{"compound": "Au5 Pd6 Zn1", "space_group": "Immm, no. 71", "method": "PET-OMAD-S (machine-learned potential)", "isotropic shear modulus μ (Hill approximation) [GPa]": 42.17, "Hill Young's modulus E_H [GPa]": 117.0, "ν_VRH": 0.388}
{"compound": "Al2 Co2 Ir2 Mn1 Ti1", "space_group": "P-4m2, no. 115", "system": "neutral Co-on-Ti antisite (Co(Ti)), 32 atoms per supercell", "method": "r²SCAN+rVV10", "DOS near E_F (about ±0.4 eV) [states/eV per atom]": 0.257, "electron spin polarization in an energy window around E_F [%]": 42.87, "total spin moment m_s of the cell [Bohr magnetons]": 25, "highest spin magnetic moment among all atomic sites [Bohr magnetons]": 3.513}
{"compound": "C2 Ge2 Nb3 Ti1", "space_group": "P3m1, no. 156", "system": "neutral C interstitial (C(i)), 32 atoms per supercell", "method": "PBEsol", "DOS near E_F (about ±0.4 eV) [states/eV per atom]": 0.429}
{"compound": "Au1 Pt1 Rh1 Ti1 (100) surface", "space_group": "I-4m2, no. 119", "system": "film 5.9 angstroms in thickness", "method": "HSE06", "vacuum work function [eV]": 4.7}
{"compound": "Al1 Pd2 Pt1", "space_group": "C2/m, no. 12", "method": "PBEsol", "θ_D from the mean sound velocity [K]": 334.5}
{"compound": "Rb2PdSe2", "space_group": "Immm", "system": "(100) surface, 5.7 Å film", "method": "r2SCAN", "mean nearest-neighbour (NN) spacing [angstrom]": 2.818, "film thickness t from the outermost nuclear positions [angstrom]": 4.337, "shortest interatomic distance d_min [angstrom]": 2.424}
{"compound": "L12 PdCu3", "space_group": "Pm-3m", "system": "Ta substituting for Pd, 1 in 8", "method": "AM05", "remark": "doubtful: it includes the strain energy of another functional's geometry", "substitution energy [eV]": 1.4}
{"compound": "Cu1 In1 S2", "system": "(010)-oriented slab, ≈8-Å-thick layer with the outermost S substituted by Se, indices in the ordered crystal's lattice basis", "method": "MGGAC", "electron affinity (EA) [eV]": 4.2}
{"compound": "SrPd6Si4", "space_group": "P-6m2", "system": "Pt substituting for Pd (12-fold site), 1 in 18", "method": "HSE06", "DOS near E_F (about ±0.4 eV) [states/eV per atom]": 0.295}
{"compound": "Al8 Co1 Hf2", "space_group": "P4/mmm, no. 123", "system": "neutral missing Al atom (v(Al)) (site 1 of 3), 33 atoms per supercell", "method": "HSE06", "DOS near E_F (about ±0.4 eV) [states/eV per atom]": 0.271}
{"compound": "Ca3 O1 S5", "space_group": "Imm2, no. 44", "method": "MACE-MPA-0 (machine-learned potential)", "bulk modulus [GPa]": 43}
{"compound": "Ge2 Rh5 Si1 (100) surface", "space_group": "Pbam, no. 55", "system": "film 10.7 angstroms in thickness", "method": "HSE06", "vacuum work function [eV]": 4.6}